Calculated properties

[r2SCAN+rVV10] TiCl4 on Ge(100)-(2×1) with each dimer atom capped by a single H, adsorbed without dissociation, 0.78/nm²: smallest interatomic distance between non-bonded adsorbate Ti and surface H atoms = 2.87 Å, largest change in Ti-Cl bond length on adsorption = 0.015 Å